Computed values

| formula | functional | remark | thermochemical threshold energy at 0 K [eV] |
|---|---|---|---|
| dissociative electron ionisation of an isolated SiOCl molecule into SiO⁺, atomic chlorine and 2 outgoing electrons | PBE0-D3(BJ)//ωB97X-D3(BJ) | not checked against measurements | 13.48 |